Calculated properties

the gas-phase dissociative electron attachment e⁻ + GeMeEt → GeEt + CH3⁻ by B2GP-PLYP-D3(BJ)//ωB97X-D3(BJ) (remark: not checked against measurements) => thermochemical reaction threshold ΔE(0 K) 2.74 eV
the gas-phase dissociative electron attachment e⁻ + SiH(NHtBu)2 → SiH(NHtBu) + NHtBu⁻ by ωB97M-V//ωB97X-D3(BJ) (remark: not checked against measurements) => thermochemical reaction threshold ΔE(0 K) 1.62 eV
the gas-phase dissociative electron attachment e⁻ + IrCp(PF3) → IrCp + PF3⁻ by r2SCAN-D4//ωB97X-D3(BJ) (remark: not checked against measurements; a ground state's spin is unsure) => thermochemical reaction threshold ΔE(0 K) 3.25 eV
gas-phase ion-pair formation e⁻ + SiMe3(NiPr2) → SiMe3⁻ + NiPr2⁺ (rearranged) + e⁻ by r2SCAN-D4//ωB97X-D3(BJ) (remark: not checked against measurements) => thermochemical reaction threshold ΔE(0 K) 8.12 eV
the gas-phase dissociative ionization e⁻ + Zr(CH2Ph)Cl3 → ZrCl3 + CH2Ph⁺ + 2 e⁻ by r2SCAN-D4//ωB97X-D3(BJ) (remark: not checked against measurements) => thermochemical reaction threshold ΔE(0 K) 9.88 eV
electron-impact cracking of GeCl3(OCH2CF3) gas to GeCl3⁺ + OCH2CF3 + 2e⁻ by r2SCAN-D4//ωB97X-D3(BJ) (remark: not checked against measurements) => thermochemical reaction threshold ΔE(0 K) 11.96 eV
the gas-phase dissociative ionization e⁻ + Hf(NH2)2(NMe2) → Hf(NH2)2 + NMe2⁺ + 2 e⁻ by ωB97M-V//ωB97X-D3(BJ) (remark: not checked against measurements; the spin-orbit correction may lower a closed shell slightly too much; a ground state's spin is unsure; the ion is taken intact, though it has a lower isomer) => thermochemical reaction threshold ΔE(0 K) 12.52 eV
gas-phase electron-impact dissociative ionization W(C6H6) + e⁻ → C6H6⁺ + W + 2e⁻ by ωB97M-V//ωB97X-D3(BJ) (remark: not checked against measurements; a ground state's spin is unsure) => thermochemical reaction threshold ΔE(0 K) 11.03 eV
the gas-phase dissociative ionization e⁻ + TiF3(NH3) → TiF2(NH3)⁺ + F + 2 e⁻ by CCSD(T)//ωB97X-D3(BJ) (remark: not checked against measurements) => thermochemical reaction threshold ΔE(0 K) 12.69 eV
gas-phase dissociative ionization e⁻ + GaH3(NHMe2) → GaH3⁺ (as loosely held pieces) + HNMe2 + 2 e⁻ by CCSD(T)//ωB97X-D3(BJ) (remark: not checked against measurements) => thermochemical reaction threshold ΔE(0 K) 11.40 eV
gas-phase dissociative ionization e⁻ + Nb(NtBu)H2 → NbH2⁺ (rearranged) + NtBu + 2 e⁻ by PBE0-D3(BJ)//ωB97X-D3(BJ) (remark: not checked against measurements) => thermochemical reaction threshold ΔE(0 K) 12.55 eV
the gas-phase dissociative electron attachment e⁻ + SnCl(NH2)3 → SnCl(NH2)2 + NH2⁻ by CCSD(T)//ωB97X-D3(BJ) (remark: not checked against measurements) => thermochemical reaction threshold ΔE(0 K) 2.44 eV
gas-phase dissociative electron attachment e⁻ + SnMe3(OH) → SnMe2(OH) + CH3⁻ by r2SCAN-D4//ωB97X-D3(BJ) (remark: not checked against measurements) => thermochemical reaction threshold ΔE(0 K) 2.75 eV
gas-phase dissociative electron attachment e⁻ + MoCpBr → MoCp⁻ + Br by ωB97M-V//ωB97X-D3(BJ) (remark: not checked against measurements) => thermochemical reaction threshold ΔE(0 K) 3.67 eV
electron attachment to an isolated Y(OH)2 molecule with dissociation into neutral Y(OH) and the OH⁻ anion by PBE0-D3(BJ)//ωB97X-D3(BJ) (remark: not checked against measurements) => thermochemical reaction threshold ΔE(0 K) 3.43 eV
gas-phase fragmentation of SiH3(NSi2H6) into separated NSi2H6⁺ (isomerized) and SiH3⁻ ions by inelastic electron scattering by r2SCAN-D4//ωB97X-D3(BJ) (remark: not checked against measurements) => thermochemical reaction threshold ΔE(0 K) 9.04 eV
gas-phase dissociative electron attachment e⁻ + Si(OMe)3(OCH2CF3) → Si(OMe)2(OCH2CF3) + OCH3⁻ by r2SCAN-D4//ωB97X-D3(BJ) (remark: not checked against measurements) => thermochemical reaction threshold ΔE(0 K) 3.60 eV
the gas-phase ion-pair formation e⁻ + SiHF2Br → SiHF2⁺ + Br⁻ + e⁻ by PBE0-D3(BJ)//ωB97X-D3(BJ) (remark: not checked against measurements) => thermochemical reaction threshold ΔE(0 K) 9.39 eV
gas-phase dissociative ionization e⁻ + Al(vinyl)3 → Al(vinyl)2⁺ + C2H3 + 2 e⁻ by ωB97M-V//ωB97X-D3(BJ) (remark: not checked against measurements) => thermochemical reaction threshold ΔE(0 K) 10.15 eV
ionizing electron–NiO(OH) collision producing NiO + OH⁺ + 2e in the gas phase by PBE0-D3(BJ)//ωB97X-D3(BJ) (remark: not checked against measurements) => thermochemical reaction threshold ΔE(0 K) 16.46 eV
the gas-phase dissociative electron attachment e⁻ + Nb(NtBu)Br3 → NbBr3⁻ + NtBu by B2GP-PLYP-D3(BJ)//ωB97X-D3(BJ) (remark: not checked against measurements; the double hybrid and the other functionals disagree) => thermochemical reaction threshold ΔE(0 K) 3.99 eV
gas-phase ion-pair formation e⁻ + SiCl2(NHtBu) → SiCl(NHtBu)⁺ + Cl⁻ + e⁻ by r2SCAN-D4//ωB97X-D3(BJ) (remark: not checked against measurements) => thermochemical reaction threshold ΔE(0 K) 7.54 eV
gas-phase ion-pair formation e⁻ + HfCpF → HfF⁺ + Cp⁻ + e⁻ by CCSD(T)//ωB97X-D3(BJ) (remark: not checked against measurements) => thermochemical reaction threshold ΔE(0 K) 9.63 eV
polar dissociation of an isolated Sb(OH)3 molecule to Sb(OH)2⁺ and OH⁻ by electron impact by B2GP-PLYP-D3(BJ)//ωB97X-D3(BJ) (remark: not checked against measurements) => thermochemical reaction threshold ΔE(0 K) 9.44 eV